HgTe<sub>3</sub>Zn<sub>2</sub> [I2<sub>1</sub>2<sub>1</sub>2<sub>1</sub>] by PBEsol+D3(BJ) (remark: doubtful: it includes the strain energy of another functional's geometry) → enthalpy of mixing ΔH<sub>mix</sub> from the P6422 end members ZnTe and HgTe 10.47 meV per atom